BiOS [No. 64], (110) facet by r2SCAN+rVV10 → specific surface energy 0.51 J/m²
In2SbTe [P4/mmm], (210) surface by r2SCAN+rVV10 → specific surface energy 0.53 J/m²